formula, symmetry, case, theory, N(E) within ~0.2 eV of E_F [states/eV per atom]
orthorhombic Nb3CN2 (010) surface, "Amm2, no. 38", 18.3-Å-thick slab, DFT (PBEsol), 0.445